M-phase (P21/c) Hf0.5Zr0.5O2 (010) film with 6 layers of metal ions and vacuum on both sides, Hf/Zr alternating plane by plane, after adsorption of 4 H2O per side per 27 Å² cell; one-shot HSE06 on r2SCAN+rVV10 orbitals and geometries (remark: not checked against measurements; some molecules are loosely bound and turn easily; sensitive to the arrangement of H; the k-mesh can miss a band edge); ionisation potential referenced to the higher of the two faces' vacuum levels 7.63 eV; ionisation potential referenced to the lower of the two faces' vacuum levels 6.45 eV; EEA on the high-vacuum-level side of the film 2.03 eV; electron affinity χ at the face with the lower vacuum level 0.85 eV; computed band gap Eg (counting any surface states) 5.60 eV